First-principles data

Compound  Symmetry  Theory  Result  experiment
monoclinic LaCo2AlO5  C2/c, no. 15  r²SCAN+U  mass density 6.27 g/cm³  -
tetragonal ScTi3Mo2Al2  P-4m2, no. 115  PBEsol  mass density 5.59 g/cm³; ΔE vs. competing phases 78 meV per atom; total DOS at the Fermi energy 0.72 per eV per atom  -
Sr2Ga3Si4  C2/m  r2SCAN  mass density 3.90 g/cm³; ΔE vs. competing phases 68 meV per atom; cohesion energy 3.76 eV per atom; total DOS at the Fermi energy 0.23 per eV per atom  -
tetragonal KNb4O5F  P4/mmm, no. 123  r2SCAN  mass density 5.83 g/cm³; ΔE vs. competing phases -21 meV per atom; cohesion energy 6.33 eV per atom; total DOS at the Fermi energy 0.18 per eV per atom  -
Ag3PdGaO4  P2/m  r2SCAN  mass density 7.84 g/cm³; ΔE vs. competing phases 40 meV per atom; cohesion energy 3.78 eV per atom; total DOS at the Fermi energy 0.12 per eV per atom  -
monoclinic AgCu2SbO4  C2/c, no. 15  r²SCAN+rVV10  mass density 6.46 g/cm³; ΔE vs. competing phases 139 meV per atom; cohesion energy 4.07 eV per atom  -
triclinic CuSiO  P1, no. 1  r2SCAN  mass density 4.28 g/cm³; ΔE vs. competing phases 82 meV per atom; cohesion energy 5.26 eV per atom; total DOS at the Fermi energy 0.14 per eV per atom  -
tetragonal Sc2HfSi  I41, no. 80  r2SCAN  mass density 5.91 g/cm³; ΔE vs. competing phases 54 meV per atom; cohesion energy 5.28 eV per atom; total DOS at the Fermi energy 0.77 per eV per atom  -
NiHfSe4  P63/mmc  r²SCAN+rVV10  mass density 6.94 g/cm³; ΔE vs. competing phases 112 meV per atom; cohesion energy 4.57 eV per atom; total DOS at the Fermi energy 0.29 per eV per atom  -
trigonal MnScN2  P3m1, no. 156  r2SCAN  mass density 4.59 g/cm³; cohesion energy 5.35 eV per atom; total DOS at the Fermi energy 0.345 per eV per atom  -
hexagonal dimanganese boride  P6222, no. 180  r2SCAN  mass density 7.29 g/cm³; ΔE vs. competing phases 37 meV per atom; cohesion energy 4.49 eV per atom; total DOS at the Fermi energy 0.24 per eV per atom  Mn2B (CuAl2 type, I4/mcm): density = 7.2 g/cm³ (directly measured, not X-ray, direct density measurement)
triclinic LaAu2InO4  P-1, no. 2  r2SCAN  mass density 9.13 g/cm³; ΔE vs. competing phases 95 meV per atom; cohesion energy 4.81 eV per atom  -